transition-state theory on rev-vdW-DF2//r2SCAN+rVV10 gives the reaction Mo(MeCp)(CO)2(NO) → Mo(CO)2(NO)* + MeCp* (Mo(MeCp)(CO)2(NO) = dicarbonyl(methylcyclopentadienyl)(nitrosyl)molybdenum) on native oxide of molybdenum, modeled as amorphous MoO₃ with 4.1 OH per nm² (1.46 nm² cell, gas at 10 Pa) (remark: this method missed its lab check on sticking probabilities; a lower path may exist; a structure isn't fully relaxed; one patch of a glass that a learned potential made; other bonds change too; the saddle may be that of another motion; with estimated vibrations) a log₁₀ of the net reaction rate per surface site (s⁻¹) at 150 °C, side reactions ignored of -19.9, a log₁₀ of the net reaction rate per surface site (s⁻¹) at 250 °C, side reactions ignored of -16.6, a log₁₀ of the net reaction rate per surface site (s⁻¹) at 350 °C, side reactions ignored of -14.4 and a log₁₀ of the net reaction rate per surface site (s⁻¹) at 450 °C, side reactions ignored of -12.7.
transition-state theory on r2SCAN+rVV10 gives the reaction HfCl4 → HfCl3* + Cl* at a full inhibitor layer of dichlorodimethylsilane (bound by SiMe2Cl2 + H* → SiC2H6Cl* + HCl; 3.3 per nm²) on amorphous HfO₂ film surface with an areal OH density of 6.7/nm² (1.19 nm² cell, gas at 10 Pa) (remark: not checked against measurements; an unconfirmed saddle; one patch of a glass that a learned potential made; the product can fall back, so it assumes a further step that takes 1 s; with estimated vibrations) a log₁₀ of the net reaction rate per surface site (s⁻¹) at 150 °C, side reactions ignored of -21.8, a log₁₀ of the net reaction rate per surface site (s⁻¹) at 250 °C, side reactions ignored of -20.2 and a log₁₀ of the net reaction rate per surface site (s⁻¹) at 350 °C, side reactions ignored of -19.1.
transition-state theory on r2SCAN+rVV10 predicts that the reaction [C6H5O]* + Ru(tmm)(CO)3 → [C6H5O]Ru(tmm)(CO)2* + CO (Ru(tmm)(CO)3 = tricarbonyl(trimethylenemethane)ruthenium) at a full inhibitor layer of phenol (bound by phenol → C6H5O* + ½ H2; 5.6 per nm²) on clean TiN(100) (1.78 nm² cell, gas at 10 Pa) (remark: not checked against measurements; from a constrained structure, not a true saddle; other bonds change too; the final products' energy is unknown; with estimated vibrations) has a log₁₀ of the net reaction rate per surface site (s⁻¹) at 150 °C, side reactions ignored of -137.2, a log₁₀ of the net reaction rate per surface site (s⁻¹) at 250 °C, side reactions ignored of -111.4 and a log₁₀ of the net reaction rate per surface site (s⁻¹) at 350 °C, side reactions ignored of -93.9.
transition-state theory on rev-vdW-DF2//r2SCAN+rVV10 predicts that the reaction C5H7O2* + H2O → Hacac + OH* at a full inhibitor layer of acetylacetone (enol) (bound by Hacac → C5H7O2* + ½ H2; 2.4 per nm²) on bare Pt(111) (1.67 nm² cell, gas at 10 Pa) (remark: r2SCAN+rVV10 missed its lab check on layers' densities and losses; a higher saddle may lie on the way; other bonds change too; the loss may only thin the layer) has a log₁₀ of the net reaction rate per surface site (s⁻¹) at 150 °C, side reactions ignored of -11.4, a log₁₀ of the net reaction rate per surface site (s⁻¹) at 250 °C, side reactions ignored of -9.0, a log₁₀ of the net reaction rate per surface site (s⁻¹) at 350 °C, side reactions ignored of -7.3 and a log₁₀ of the net reaction rate per surface site (s⁻¹) at 450 °C, side reactions ignored of -6.1.
transition-state theory on ωB97M-V//r2SCAN+rVV10 gives the reaction N-H* + Ir(acac)3 → N-Ir(acac)2* + Hacac (Ir(acac)3 = tris(acetylacetonato)iridium) on amorphous Si3N4 with 4.3 NH2 and 4.3 NH per nm² (2.33 nm² cell, gas at 10 Pa) (remark: r2SCAN+rVV10 missed its lab check on sticking probabilities; its edge-sharing tetrahedra may be unusually reactive; one patch of a glass that a learned potential made; the slab has a lower form) a log₁₀ of the net reaction rate per surface site (s⁻¹) at 150 °C, side reactions ignored of -10.9, a log₁₀ of the net reaction rate per surface site (s⁻¹) at 250 °C, side reactions ignored of -9.5, a log₁₀ of the net reaction rate per surface site (s⁻¹) at 350 °C, side reactions ignored of -8.5 and a log₁₀ of the net reaction rate per surface site (s⁻¹) at 450 °C, side reactions ignored of -7.7.
transition-state theory on optB88-vdW//r2SCAN+rVV10 predicts that the reaction HfCp(OMe)3 → Hf(OMe)3* + C5H5* (HfCp(OMe)3 = (cyclopentadienyl)trimethoxohafnium) at a full inhibitor layer of butanethiol (bound by BuSH → C4H9S* + ½ H2; 6.1 per nm²) on clean (111) facet of Cu (1.48 nm² cell, gas at 10 Pa) (remark: not checked against measurements; a structure isn't fully relaxed; a surface atom is drawn up, over an unknown barrier; from a constrained structure, not a true saddle; its electronic state is in doubt; the final products' energy is unknown; with estimated vibrations) has a log₁₀ of the net reaction rate per surface site (s⁻¹) at 150 °C, side reactions ignored of -43.8, a log₁₀ of the net reaction rate per surface site (s⁻¹) at 250 °C, side reactions ignored of -36.1 and a log₁₀ of the net reaction rate per surface site (s⁻¹) at 350 °C, side reactions ignored of -30.9.
transition-state theory on r2SCAN+rVV10 predicts that the reaction C4H7O* + H2O → butanal + OH* at a full inhibitor layer of butanal (bound by butanal → C4H7O* + H*; 3.8 per nm²) on bare C54 TiSi₂(001) surface (1.57 nm² cell, gas at 10 Pa) (remark: this method missed its lab check on layers' densities and losses; the loss may only thin the layer; the saddle covers only part of the step; the slab has a lower form) has a log₁₀ of the net reaction rate per surface site (s⁻¹) at 150 °C, side reactions ignored of -3.4, a log₁₀ of the net reaction rate per surface site (s⁻¹) at 250 °C, side reactions ignored of 0.6, a log₁₀ of the net reaction rate per surface site (s⁻¹) at 350 °C, side reactions ignored of 3.2 and a log₁₀ of the net reaction rate per surface site (s⁻¹) at 450 °C, side reactions ignored of 3.7.
transition-state theory on rev-vdW-DF2//r2SCAN+rVV10 predicts that the reaction [C4H9S]* + Ru(tmm)(CO)3 → [C4H9S]Ru(tmm)(CO)2* + CO (Ru(tmm)(CO)3 = tricarbonyl(trimethylenemethane)ruthenium) at a full inhibitor layer of butanethiol (bound by BuSH + OH* → C4H9S* + H2O; 5.7 per nm²) on model of the native oxide film on cobalt, wurtzite CoO(0001) with bridging OH at a surface density of 5.7 nm⁻² (1.40 nm² cell, gas at 10 Pa) (remark: not checked against measurements; from a constrained structure, not a true saddle; the final products' energy is unknown; this method nearly closes the oxide's gap; with estimated vibrations) has a log₁₀ of the net reaction rate per surface site (s⁻¹) at 150 °C, side reactions ignored of -77.6, a log₁₀ of the net reaction rate per surface site (s⁻¹) at 250 °C, side reactions ignored of -62.9 and a log₁₀ of the net reaction rate per surface site (s⁻¹) at 350 °C, side reactions ignored of -52.9.
transition-state theory on r2SCAN+rVV10 predicts that the reaction [C4H9S]* + HfCl4 → Cl* + [C4H9S]HfCl3 at a full inhibitor layer of butanethiol (bound by BuSH + OH* → C4H9S* + H2O; 3.8 per nm²), less one molecule per cell, on disordered RuO₂ adlayer on Ru(0001) with surface OH coverage of 3.8 per nm² (model of native RuOx on Ru) (1.57 nm² cell, gas at 10 Pa) (remark: not checked against measurements; from a constrained structure, not a true saddle; its electronic state is in doubt; one patch of a glass that a learned potential made; the reference layer relaxed to a lower form; the separated products may be too high; with estimated vibrations) has a log₁₀ of the net reaction rate per surface site (s⁻¹) at 150 °C, side reactions ignored of -16.9, a log₁₀ of the net reaction rate per surface site (s⁻¹) at 250 °C, side reactions ignored of -9.7 and a log₁₀ of the net reaction rate per surface site (s⁻¹) at 350 °C, side reactions ignored of -5.9.
transition-state theory on rev-vdW-DF2//r2SCAN+rVV10 predicts that the reaction [C4H6O2]H* + RuO4 → [C4H6O2]ORuO2(OH)* at a full inhibitor layer of butanoic acid (bound by nPrCOOH → C4H7O2* + ½ H2; 6.3 per nm²) on clean (0001) facet of Ru (1.57 nm² cell, gas at 10 Pa) (remark: not checked against measurements; an unconfirmed saddle; the adsorbed precursor is ionized, so this holds only at about one per cell; with estimated vibrations) has a log₁₀ of the net reaction rate per surface site (s⁻¹) at 150 °C, side reactions ignored of -8.5, a log₁₀ of the net reaction rate per surface site (s⁻¹) at 250 °C, side reactions ignored of -7.0 and a log₁₀ of the net reaction rate per surface site (s⁻¹) at 350 °C, side reactions ignored of -6.0.
transition-state theory on optB88-vdW//r2SCAN+rVV10 predicts that the reaction [C3H4F3S]* + Hf(NMe2)4 → NMe2* + [C3H4F3S]Hf(NMe2)3 (Hf(NMe2)4 = tetrakis(dimethylamido)hafnium) at a full inhibitor layer of CF3C2H4SH (bound by CF3C2H4SH → C3H4SF3* + ½ H2; 6.1 per nm²) on clean (110) facet of W (1.48 nm² cell, gas at 10 Pa) (remark: not checked against measurements; an inhibitor lifts off the surface, over an unknown barrier; from a constrained structure, not a true saddle; the final products' energy is unknown; with estimated vibrations) has a log₁₀ of the net reaction rate per surface site (s⁻¹) at 150 °C, side reactions ignored of -114.0, a log₁₀ of the net reaction rate per surface site (s⁻¹) at 250 °C, side reactions ignored of -93.5 and a log₁₀ of the net reaction rate per surface site (s⁻¹) at 350 °C, side reactions ignored of -79.5.
transition-state theory on rev-vdW-DF2//r2SCAN+rVV10 gives the reaction Cl* + Hf(MeCp)2Me(OMe) → OMe* + Hf(MeCp)2MeCl (Hf(MeCp)2Me(OMe) = methoxo(methyl)bis(methylcyclopentadienyl)hafnium) on Cl-covered α-cristobalite SiO₂(101) (Cl coverage 4.9 nm⁻²) (1.63 nm² cell, gas at 10 Pa) (remark: this method missed its lab check on sticking probabilities; a higher saddle may lie on the way; an unconfirmed saddle; from a constrained structure, not a true saddle) a log₁₀ of the net reaction rate per surface site (s⁻¹) at 150 °C, side reactions ignored of -9.7, a log₁₀ of the net reaction rate per surface site (s⁻¹) at 250 °C, side reactions ignored of -8.7, a log₁₀ of the net reaction rate per surface site (s⁻¹) at 350 °C, side reactions ignored of -7.9 and a log₁₀ of the net reaction rate per surface site (s⁻¹) at 450 °C, side reactions ignored of -7.4.
transition-state theory on r2SCAN+rVV10 predicts that the reaction Si-H* + MoOCl4 → Si-Cl* + MoHOCl3 on Si0.5Ge0.5(100)-(2×1), with one H on each dimer atom (1.22 nm² cell, gas at 10 Pa) (remark: this method missed its lab check on sticking probabilities; a higher saddle may lie on the way; a lower path may exist; an electron probably moves on adsorption; one random arrangement of the alloy) has a log₁₀ of the net reaction rate per surface site (s⁻¹) at 150 °C, side reactions ignored of -1.3, a log₁₀ of the net reaction rate per surface site (s⁻¹) at 250 °C, side reactions ignored of -1.2, a log₁₀ of the net reaction rate per surface site (s⁻¹) at 350 °C, side reactions ignored of -1.1 and a log₁₀ of the net reaction rate per surface site (s⁻¹) at 450 °C, side reactions ignored of -1.0.
transition-state theory on r2SCAN+rVV10 predicts that the reaction O-H* + MoOCl4 → O-MoCl4(OH)* on hydroxylated rutile-type SnO₂(110) with 4.7 μ1-OH and 4.7 μ2-OH per nm² (1.29 nm² cell, gas at 10 Pa) (remark: this method missed its lab check on sticking probabilities; a lower, reacted state exists; includes a surface proton's move; other bonds change too; sensitive to the slab's thickness; the product can fall back, so it assumes a further step that takes 1 s; the saddle may be that of another motion; with estimated vibrations) has a log₁₀ of the net reaction rate per surface site (s⁻¹) at 150 °C, side reactions ignored of -9.1, a log₁₀ of the net reaction rate per surface site (s⁻¹) at 250 °C, side reactions ignored of -9.1, a log₁₀ of the net reaction rate per surface site (s⁻¹) at 350 °C, side reactions ignored of -9.8 and a log₁₀ of the net reaction rate per surface site (s⁻¹) at 450 °C, side reactions ignored of -10.4.
transition-state theory on rev-vdW-DF2//r2SCAN+rVV10 gives the reaction C2H3O2* + H2 → AcOH + H* at a full inhibitor layer of acetic acid (bound by AcOH → C2H3O2* + ½ H2; 5.2 per nm²) on bare TaN(100) (cubic, distorted) (1.54 nm² cell, gas at 10 Pa) (remark: r2SCAN+rVV10 missed its lab check on layers' densities and losses; a structure isn't fully relaxed; the ideal slab's distortion is peculiar to this cell; the top comes before the co-reactant splits) a log₁₀ of the net reaction rate per surface site (s⁻¹) at 150 °C, side reactions ignored of -24.1, a log₁₀ of the net reaction rate per surface site (s⁻¹) at 250 °C, side reactions ignored of -17.9, a log₁₀ of the net reaction rate per surface site (s⁻¹) at 350 °C, side reactions ignored of -13.8 and a log₁₀ of the net reaction rate per surface site (s⁻¹) at 450 °C, side reactions ignored of -10.9.
transition-state theory on rev-vdW-DF2//r2SCAN+rVV10 predicts that the reaction Zr(NMe2)4 → Zr(NMe2)3* + NMe2* (Zr(NMe2)4 = tetrakis(dimethylamido)zirconium) at a full inhibitor layer of acetylacetone (enol) (bound by Hacac + OH* → C5H7O2* + H2O; 3.0 per nm²) on monoclinic ZrO₂(1̄11), hydroxylated (4.5 bridging OH per nm²) (1.33 nm² cell, gas at 10 Pa) (remark: not checked against measurements; from a constrained structure, not a true saddle; the final products' energy is unknown; with estimated vibrations) has a log₁₀ of the net reaction rate per surface site (s⁻¹) at 150 °C, side reactions ignored of -51.9, a log₁₀ of the net reaction rate per surface site (s⁻¹) at 250 °C, side reactions ignored of -43.6 and a log₁₀ of the net reaction rate per surface site (s⁻¹) at 350 °C, side reactions ignored of -37.9.